Q: What does r²SCAN+rVV10 give for a single Ru adatom on clean InP(110) (remark: this method missed its lab check on metal adatoms; the adatom is metastable, as it's lower once it enters or rearranges the surface; it lies within the top layers, so is no ordinary adatom)?
A: The adatom adsorption energy, E_ads = E(slab+atom) − E(slab) − E(atom) is -3.970 eV.

Task: estimate the r²SCAN+rVV10 result for a single W adatom on monolayer WS2 (remark: this method missed its lab check on metal adatoms; the adatom is metastable, as it's lower once it enters or rearranges the surface).
Answer: adatom adsorption energy, E_ads = E(slab+atom) − E(slab) − E(atom) -1.421 eV

Q: What does r²SCAN+rVV10 give for a single copper adatom on W(110) whose surface layer is a quarter Ni (remark: this method missed its lab check on metal adatoms; the added element's arrangement is assumed)?
A: The adatom adsorption energy, E_ads = E(slab+atom) − E(slab) − E(atom) is -4.105 eV.

Task: estimate the DFT (PBEsol) result for one Cu adatom on Cu(111) with substitutional Pb at x = 0.25 in the first atomic layer (remark: the same calculation in r2SCAN+rVV10 missed its lab check on metal adatoms; the added element's arrangement is assumed).
Answer: adatom adsorption energy, E_ads = E(slab+atom) − E(slab) − E(atom) -3.164 eV

Task: estimate the DFT (PBEsol) result for one Ir adatom on Ir(111) with substitutional Pb at x = 0.25 in the first atomic layer (remark: the same calculation in r2SCAN+rVV10 missed its lab check on metal adatoms; the adatom is metastable, as it's lower once it enters or rearranges the surface; the added element's arrangement is assumed).
Answer: adatom adsorption energy, E_ads = E(slab+atom) − E(slab) − E(atom) -6.035 eV

Q: What does DFT (PBEsol) give for a single Ru atom adsorbed on Ti(0001) at a biaxial strain of −3% (remark: the same calculation in r2SCAN+rVV10 missed its lab check on metal adatoms; the program warned about an electronic state; the clean slab's structure differs between functionals)?
A: The adatom adsorption energy, E_ads = E(slab+atom) − E(slab) − E(atom) is -8.097 eV.

Task: estimate the RPBE result for a Cu adatom on Mg(0001) (remark: the same calculation in r2SCAN+rVV10 missed its lab check on metal adatoms).
Answer: adatom adsorption energy, E_ads = E(slab+atom) − E(slab) − E(atom) -2.206 eV

Q: What does r²SCAN+rVV10 give for an Al adatom on Ta(110) (remark: this method missed its lab check on metal adatoms)?
A: The adatom adsorption energy, E_ads = E(slab+atom) − E(slab) − E(atom) is -4.035 eV.

Q: What does r²SCAN+rVV10 give for a single Ir_ad on Si(111) with all top-layer Si atoms singly F-terminated (remark: this method missed its lab check on metal adatoms; it lies within the top layers, so is no ordinary adatom; may depend on the cell and k-mesh; an idealized termination)?
A: The adatom adsorption energy, E_ads = E(slab+atom) − E(slab) − E(atom) is -5.928 eV.

Q: What does DFT (PBEsol) give for a single Co adatom on one layer of pseudomorphic Ag on Mo(110) (remark: the same calculation in r2SCAN+rVV10 missed its lab check on metal adatoms; the clean slab's structure differs between functionals; the added element's arrangement is assumed)?
A: The adatom adsorption energy, E_ads = E(slab+atom) − E(slab) − E(atom) is -3.112 eV.

Q: What does rev-vdW-DF2 give for Mn/β-Mo2N(001) (single adatom, clean surface) (remark: the same calculation in r2SCAN+rVV10 missed its lab check on metal adatoms)?
A: The adatom adsorption energy, E_ads = E(slab+atom) − E(slab) − E(atom) is -2.925 eV.

Q: What does r²SCAN+rVV10 give for an isolated ruthenium adatom on a two-layer pseudomorphic ruthenium film on the (111) surface of rhodium (remark: this method missed its lab check on metal adatoms; the slab's magnetism may be an artefact; the added element's arrangement is assumed)?
A: The adatom adsorption energy, E_ads = E(slab+atom) − E(slab) − E(atom) is -5.178 eV.

Task: estimate the r²SCAN+rVV10 result for a single W adatom on Ag(111) (remark: this method missed its lab check on metal adatoms).
Answer: adatom adsorption energy, E_ads = E(slab+atom) − E(slab) − E(atom) -2.347 eV

Q: What does RPBE give for a single Mo adatom on two layers of pseudomorphic Au on Ru(0001) (remark: the same calculation in r2SCAN+rVV10 missed its lab check on metal adatoms; the added element's arrangement is assumed)?
A: The adatom adsorption energy, E_ads = E(slab+atom) − E(slab) − E(atom) is -2.845 eV.

Q: What does RPBE give for a Bi adatom on Ni(111) (remark: the same calculation in r2SCAN+rVV10 missed its lab check on metal adatoms)?
A: The adatom adsorption energy, E_ads = E(slab+atom) − E(slab) − E(atom) is -3.156 eV.

Q: What does RPBE give for a single H_ad on clean W2N(001) (β-Mo2N type, tetragonal) (remark: not checked against measurements; the surface is metastable, as it has a lower form)?
A: The adatom adsorption energy, E_ads = E(slab+atom) − E(slab) − E(atom) is -2.829 eV.

Task: estimate the r²SCAN+rVV10 result for a single Mo adatom on Zr(0001) (remark: this method missed its lab check on metal adatoms; functionals disagree on its spin; the slab's magnetism may be an artefact).
Answer: adatom adsorption energy, E_ads = E(slab+atom) − E(slab) − E(atom) -3.790 eV

Task: estimate the r²SCAN+rVV10 result for a single Au adatom on Pd(111) (remark: this method missed its lab check on metal adatoms; the slab's magnetism may be an artefact).
Answer: adatom adsorption energy, E_ads = E(slab+atom) − E(slab) − E(atom) -3.272 eV

Q: What does r²SCAN+rVV10 give for a F adatom on Al(111) (remark: not checked against measurements)?
A: The adatom adsorption energy, E_ads = E(slab+atom) − E(slab) − E(atom) is -5.132 eV.

Q: What does RPBE give for a single tantalum adatom on the (111) surface of TiN with a full monolayer of oxygen where the next nitrogen layer would be (remark: the same calculation in r2SCAN+rVV10 missed its lab check on metal adatoms; an idealized termination)?
A: The adatom adsorption energy, E_ads = E(slab+atom) − E(slab) − E(atom) is -5.280 eV.

Task: estimate the DFT (PBEsol) result for a single Mo adatom on monolayer MoS2 (remark: the same calculation in r2SCAN+rVV10 missed its lab check on metal adatoms; functionals disagree on its spin).
Answer: adatom adsorption energy, E_ads = E(slab+atom) − E(slab) − E(atom) -1.980 eV

Q: What does rev-vdW-DF2 give for an isolated Zn adatom on graphene (remark: the same calculation in r2SCAN+rVV10 missed its lab check on metal adatoms)?
A: The adatom adsorption energy, E_ads = E(slab+atom) − E(slab) − E(atom) is -0.130 eV.

Q: What does RPBE give for a single Mo adatom on one layer of pseudomorphic Ag on Pt(111) (remark: the same calculation in r2SCAN+rVV10 missed its lab check on metal adatoms; the added element's arrangement is assumed)?
A: The adatom adsorption energy, E_ads = E(slab+atom) − E(slab) − E(atom) is -1.631 eV.

Q: What does rev-vdW-DF2 give for a single Mo adatom on clean GaN(10-10) (remark: the same calculation in r2SCAN+rVV10 missed its lab check on metal adatoms; the adatom is metastable, as it's lower once it enters or rearranges the surface)?
A: The adatom adsorption energy, E_ads = E(slab+atom) − E(slab) − E(atom) is -3.339 eV.